DFT results

HSE predicts that Ir$_2$LaSbSn in Cmme has a N(E) within ~0.4 eV of E$_F$ of 0.407 states/eV per atom.
DD-PBE0 gives carbon on the nitrogen site (next to 1 Mg and 3 Sc) in MgN$_8$Sc$_6$Sn in P$\bar{4}$2m (1 of 16 replaced) a calculated largest E$_g$ near the Fermi energy of 1.587 eV, a calculated occupied-unoccupied gap of 1.587 eV, a total spin magnetic moment of the cell of 1 Bohr magnetons and a maximum local spin moment of 0.549 Bohr magnetons.
HSE predicts that N$_2$VZr$_2$(110) surface in C2/m (8.2 Å thin film) has a workfunction of 2.80 eV.
HISS gives CaCdHP(11$\bar{2}$0) surface in P6$_3$mc (8.4 Å thin film) (remark: doubtful: it includes the strain energy of another functional's geometry) a surface energy σ of 0.73 J m-2.
HSE gives tungsten on the zirconium site (12-fold site) in Cu$_4$Si$_4$Zr$_3$ in C2/m (1 of 9 replaced) a N(E) within ~0.4 eV of E$_F$ of 0.317 states/eV per atom.
HSE predicts that a neutral Al vacancy in InAlPSb in P21/m (32-atom cell) has a N(E) within ~0.4 eV of E$_F$ of 0.271 states/eV per atom.
HSE predicts that the (110) surface of Sc3Ni2Ga in P4/mmm (9.0 Å film) has a calculated energy gap of 0.00 eV.
r²SCAN gives zinc on the aluminum site in AlB$_2$Fe$_2$ MAB phase (x_Zn = 20%) a N(E) within ~0.4 eV of E$_F$ of 0.262 states/eV per atom, a DOS spin polarization near E$_F$ of 17.38 %, a total spin magnetic moment of the cell of 13.99 Bohr magnetons and a maximum local spin moment of 1.520 Bohr magnetons.